Computed values

[HSE06 on r²SCAN+rVV10 geometries] monoclinic (P21/c) Hf0.5Zr0.5O2 with Al on 12.5% of the cation sites, Ge on 6.25% of the cation sites and compensating vacancies on 3.12% of the O sites, stress-free, one quasi-random Hf13Zr13Al4Ge2O62 cell (remark: not checked against measurements; the polar phase is strongly distorted): ΔE vs. Pca2_1 = -85.6 meV per formula unit
[HSE06 on r²SCAN+rVV10 geometries] t-HfO2:Co (P42/nmc) with 9.38% Co on the cation sublattice and 4.69% charge-compensating V_O on the O sublattice, zero stress, one Hf29Co3O61 special quasirandom structure (SQS) (remark: the same calculation in r2SCAN+rVV10 missed its lab check; the tetragonal cell is distorted, and is tetragonal only on average): ΔE vs. Pca2_1 = -25.8 meV per formula unit
[DFT-LDA] antipolar orthorhombic (Pbca) ZrO2 with Ce on 12.5% of the cation sites, with the dopants clustered on neighbouring sites, stress-free, Zr28Ce4O64 cell (remark: not checked against measurements): ΔE vs. Pca2_1 = -7.3 meV per formula unit
[DFT-LDA] Gd,F-codoped monoclinic ZrO2 (P21/c) with Gd on 6.25% of cation sites and F on 3.12% of anion sites, zero stress, one Zr30Gd2O62F2 special quasirandom structure (SQS) (remark: not checked against measurements): ΔE vs. Pca2_1 = -29.0 meV per formula unit
[DFT (PBEsol)] monoclinic (P21/c) HfO2 with Ba on 3.12% of the cation sites and compensating vacancies on 1.56% of the O sites, stress-free, one quasi-random Hf31BaO63 cell (remark: not checked against measurements): ΔE vs. Pca2_1 = -44.2 meV per formula unit
[r²SCAN+rVV10] antipolar orthorhombic (Pbca) Hf0.5Zr0.5O2 with Al on 12.5% of the cation sites and compensating vacancies on 3.12% of the O sites, stress-free, one quasi-random Hf14Zr14Al4O62 cell (remark: not checked against measurements; the polar phase is strongly distorted; a more distorted form of the stress-free polar phase is lower): ΔE vs. Pca2_1 = -1.0 meV per formula unit
[HSE06 on r²SCAN+rVV10 geometries] t-ZrO2 (space group P42/nmc) co-doped with 6.25% Gd and 3.12% Ce on cation sites plus 1.56% compensating V_O per O site, zero stress, one Zr29Gd2CeO63 special quasirandom structure (SQS) (remark: the same calculation in r2SCAN+rVV10 missed its lab check): ΔE vs. Pca2_1 = 1.4 meV per formula unit
[HSE06 on r²SCAN+rVV10 geometries] Hf0.5Zr0.5O2:Co (3.12 cat%) in the monoclinic P21/c phase with compensating V_O on 1.56% of sites, zero stress, one Zr16Hf15CoO63 special quasirandom structure (SQS) (remark: not checked against measurements): ΔE vs. Pca2_1 = -66.4 meV per formula unit
[r²SCAN+rVV10] vacancy-compensated Fe-doped ZrO2 in the antipolar Pbca structure, 18.8% Fe on cation sites, 4.69% V_O on O sites, zero stress, one Zr26Fe6O61 special quasirandom structure (SQS) (remark: not checked against measurements): ΔE vs. Pca2_1 = -11.3 meV per formula unit
[r2SCAN meta-GGA] antipolar orthorhombic (Pbca) HfO2 with Sc on 6.25% of the cation sites and F on 3.12% of the anion sites, stress-free, one quasi-random Hf30Sc2O62F2 cell (remark: not checked against measurements): ΔE vs. Pca2_1 = -14.5 meV per formula unit
[r2SCAN meta-GGA] Nb,N-codoped monoclinic Hf0.5Zr0.5O2 (P21/c) with Nb on 6.25% of cation sites and N on 3.12% of anion sites, zero stress, one Hf15Zr15Nb2O62N2 special quasirandom structure (SQS) (remark: not checked against measurements): ΔE vs. Pca2_1 = -62.0 meV per formula unit
[DFT (PBEsol)] antipolar orthorhombic (Pbca) HfO2 with Si on 6.25% of the cation sites and uncompensated vacancies on 1.56% of the O sites, stress-free, one quasi-random Hf30Si2O63 cell (remark: not checked against measurements): ΔE vs. Pca2_1 = 3.9 meV per formula unit